When interstitial H in amorphous In-Zn oxide (In:Zn = 5:1) (174-atom sample no. 6, Fermi level at the conduction band minimum, against ½H2) is calculated with DD-PBE0 (remark: a learned potential made the glass; not checked against measurements; includes a lasting rearrangement of the glass), the formation energy at the most stable site (charge -1, as a hydroxyl beside two trapped electrons) is 0.45 eV.